First-principles data

r²SCAN predicts that Ga2TeSe2 (space group I4_1md, No. 109) has a volumetric mass density of 4.84 g cm⁻³, an E_compound − E_competing phases of -18 meV per atom and a cohesive energy Ec of 3.22 eV/atom.
r²SCAN predicts that the cerium cobalt germanide CeCoGe2 (space group Cmcm, No. 63) has a maximum local magnetic moment of 0.84 Bohr magnetons, a Js of 0.00 T, a spin polarization ratio at the Fermi energy (absolute value) of 0.00 % and a FM stabilisation energy against the most favourable competing order of -16 meV per magnetic atom.